DFT results

We ran DFT (PBE) on the (110) facet of Heusler SnFeRu₂ (t_film = 6.5 Å) and found that its magnetic moment is 0.92 μB/atom.
We ran DFT (PBEsol) on the (11-20) facet of PdFe [R-3m] (t_film = 8.1 Å) and found that its magnetic moment is 1.68 μB/atom.